Simulation summary

Q: What does r²SCAN + spin-orbit coupling give for YMoN3 in P21/m, #11?
A: The SOC-corrected r2SCAN band gap is 1.18 eV.

Task: estimate the r²SCAN result for Ba4AgZn3 in Pmm2.
Answer: Fermi-level DOS projected onto Ba 5d orbitals (per eV per Ba atom) 1.28, Fermi-level DOS projected onto Ag 4d orbitals (per eV per Ag atom) 0.038 and Fermi-level DOS projected onto Zn 3d orbitals (per eV per Zn atom) 0.006